Computed values

* BaSr2Au2 (space group P21/m): DFT (r2SCAN) unscreened plasma energy of free electrons 2.63 eV, least unscreened plasma energy over polarisations 2.23 eV, lowest plasmon 7.49 eV, plasmonic quality −ε1/ε2 at 633 nm 0.86, sunlight absorbed by an opaque piece 41 %, daylight through a 10 nm film 50 %
* potassium actinium tin chloride KAcSn2Cl8 (space group P-1): r²SCAN+rVV10 mean Bader charge (K) 0.87 e, mean Bader charge (Ac) 2.28 e, mean Bader charge (Sn) 1.34 e, mean Bader charge (Cl) -0.73 e
* ZnCoGeO4 (space group P4122): r²SCAN+U bulk over shear modulus 2.39, longitudinal sound speed 6.99 km/s, transverse sound speed 3.63 km/s, mean sound speed 4.06 km/s, Debye temperature 554 K, minimum lattice thermal conductivity 1.7 W/(m K)
* KTaH2Cl8 (space group P-1): r²SCAN+rVV10 energy above hull 20 meV/atom, cohesive energy 3.47 eV/atom, density 2.79 g/cm³, formation energy with spin-orbit coupling -1.433 eV/atom
* A7 phosphorus (space group R-3m): r²SCAN+rVV10 bulk modulus 68 GPa [experiment: bulk modulus 46 GPa (rhombohedral, powder, high-pressure phase, extrapolated to zero pressure, diamond anvil XRD)]
* K2AgSn3S8 (space group R3m): r²SCAN+rVV10 sizes of spin moments (with spin-orbit coupling, Ag) 0.25 μB
* Rh2VGe (space group Cmcm): DFT (r2SCAN) mean Bader charge (Rh) -0.69 e, mean Bader charge (V) 1.20 e, mean Bader charge (Ge) 0.18 e
* K2BrCl8 (space group P-1): r²SCAN+rVV10 theoretical band gap 0.2 eV
* rubidium titanium fluoride RbTiF5 (space group Imma): DFT (r2SCAN) nearest neighbours (Ti–F) 1.84 Å, nearest neighbours (Rb–F) 2.85 Å
* La5Pd2Pt5 intermetallic (space group C2/m): DFT (r2SCAN) mean Bader charge (La) 1.57 e, mean Bader charge (Pd) -0.74 e, mean Bader charge (Pt) -1.27 e
* HfNbMn intermetallic (space group Imma): DFT (r2SCAN) nearest neighbours (Mn–Mn) 2.62 Å, nearest neighbours (Nb–Nb) 2.67 Å, nearest neighbours (Hf–Nb) 3.09 Å
* C12H9N2O5PV (space group P21/m): r²SCAN+rVV10 mean Bader basin volume (N) 12.6 Å³, mean Bader basin volume (H) 6.0 Å³, mean Bader basin volume (V) 7.3 Å³, mean Bader basin volume (C) 10.0 Å³, mean Bader basin volume (P) 2.8 Å³, mean Bader basin volume (O) 16.8 Å³
* strontium tantalum molybdenum oxide Sr3Ta2MoO9 (space group P-3m1): hybrid DFT (HSE06) theoretical band gap 0.0 eV
* C26H22CuN4O10 (space group P-1): r²SCAN+rVV10 mean electron mass 31.00 electron masses
* Ti3V2Mo3 (space group Immm): DFT (r2SCAN) absorption of a small sphere in water (400 to 700 nm) 12 μm²/μm³, absorption of a small sphere in water (700 to 1350 nm) 4.1 μm²/μm³
* CeYSeS (space group R3m): DFT (r2SCAN) electrons per atom (filled shells, Ce 5d) 2.1, electrons per atom (filled shells, Ce 4f) 1.3, band centre from the Fermi level (filled shells, Ce 4f) -0.50 eV, electrons per atom (filled shells, Y 4d) 2.1, electrons per atom (filled shells, Se 4p) 4.6, band centre from the Fermi level (filled shells, Se 4p) -4.59 eV